Co(cyclo[CCHCHCHCH])(CO)2 adsorbed on Al/Co-terminated CoAl(110) | rev-vdW-DF2 | d(Co_ads–Al_surf), shortest 2.28 Å | d_min(Co_ads-Co_surf) 2.50 Å | d(C_ads–Co_surf), shortest 1.85 Å | d(C_ads–Al_surf), shortest 2.35 Å | d(H_ads–Co_surf), shortest 1.66 Å | max. Co-C bond length (adsorbate) 2.29 Å